| crystal | symmetry | system | functional | remark | dislocation binding energy for a Fermi level 0.57 eV above the valence band maximum, positive if attractive [eV] | dislocation binding energy for a Fermi level 1.74 eV above the valence band maximum, positive if attractive [eV] |
|---|---|---|---|---|---|---|
| SiC | P63mc | C on Si's site at the C core of the Frank partial of vacancy type, 4H polytype, Burgers vector 1/4[0001], line along ⟨11-20⟩, fault plane (0001), lowest core structure found, one defect per 12.3 Å of line | r2SCAN meta-GGA | this method missed its lab check in Si | 2.72 | 2.05 |